Calculated properties

compound  symmetry  functional  result
LaTiNO2  I212121  AM05  cell volume per atom 12.1 Å^3/atom
Al4Sn  I4/m  r²SCAN  D_calc 4.140 g cm⁻³; avg. NN distance r_NN 2.841 angstrom; a 6.602 angstrom; cell parameter along the c axis 4.171 angstrom; average distance from the Sn site to its 12 nearest neighbors 2.977 angstrom
CdAuCsSe₂  Cmme  PET-OMAD-S (machine-learned potential)  cell volume per atom 29.8 Å^3/atom
InRuZr₂  P4/mmm  PBEsol  average DOS within approximately ±0.2 eV of the Fermi level 0.800 states/eV per atom